First-principles data

crystal	space group	theory	bulk modulus [GPa]
InGaNSb	R3m, no. 160	PW91	60